DFT results

Q: What does SG4 give for In6P3AsSb2 (space group P3m1) (-0.5% uniaxial strain along [1-100])?
A: The strain energy is 0.074 meV per atom and the uniaxial stress (tension positive) is -0.241 GPa.

Q: What does r2SCAN give for orthorhombic LiSb$_3$O$_4$Cl$_2$ (space group Amm2, no. 38) (+3% biaxial strain in the (100) plane, other dimensions held)?
A: The strain energy is 12.10 meV per atom and the half-trace of the in-plane stress tensor (compression negative) is 3.536 GPa.

Task: estimate the r2SCAN result for wurtzite CdSe (space group P6$_3$mc, no. 186) (-1.5% uniaxial strain along [11-20]).
Answer: strain energy 0.957 meV per atom and uniaxial stress (tension positive) -0.645 GPa

Q: What does PBEsol give for rhombohedral InGa$_3$AlN$_5$ (space group R3m, no. 160) (-0.8% biaxial strain in the (0001) plane)?
A: The strain energy is 1.875 meV per atom and the half-trace of the in-plane stress tensor (compression negative) is -3.173 GPa.

Q: What does PET-MAD-S 1.6 (machine-learned potential) give for hexagonal LaCO$_3$F (space group P-62m, no. 189) (+2.4% shear strain between [0001] and [11-20])?
A: The strain energy is 0.745 meV per atom and the τ is 0.833 GPa.

Q: What does r2SCAN+D3(BJ)-ATM give for monoclinic ZnN$_6$ (space group P2$_1$/c, no. 14) (+2% biaxial strain in the (001) plane)?
A: The strain energy is 1.415 meV per atom and the half-trace of the in-plane stress tensor (compression negative) is 0.821 GPa.

Task: estimate the PET-MAD-S 1.6 (machine-learned potential) result for anatase TiO$_2$ (+1% biaxial strain in the (100) plane).
Answer: strain energy 1.855 meV per atom and half-trace of the in-plane stress tensor (compression negative) 2.598 GPa

Task: estimate the PET-OMat-S+D3(BJ) (machine-learned potential) result for Hf2ZrS2Se4 (space group C2/m) (-1% biaxial strain in the (001) plane).
Answer: strain energy 1.201 meV per atom and half-trace of the in-plane stress tensor (compression negative) -0.827 GPa

Q: What does rev-vdW-DF2 give for rhombohedral InGaPAs (space group R3m, no. 160) (-1.5% biaxial strain in the (0001) plane)?
A: The strain energy is 4.689 meV per atom and the half-trace of the in-plane stress tensor (compression negative) is -2.049 GPa.

Q: What does r2SCAN+D3(BJ) give for monoclinic Zn$_6$Te$_5$S (space group Cm, no. 8) (+1% biaxial strain in the (001) plane)?
A: The strain energy is 1.736 meV per atom and the half-trace of the in-plane stress tensor (compression negative) is 1.022 GPa.

Q: What does PBEsol give for In2Al2NP3 (space group Amm2) (-4.5% biaxial strain in the (001) plane)?
A: The strain energy is 29.02 meV per atom and the half-trace of the in-plane stress tensor (compression negative) is -5.245 GPa.

Task: estimate the PBEsol result for orthorhombic Cs$_3$Au$_2$I (space group Immm, no. 71) (-3% uniaxial strain along [001], other dimensions held).
Answer: strain energy 2.255 meV per atom and uniaxial stress (tension positive) -0.505 GPa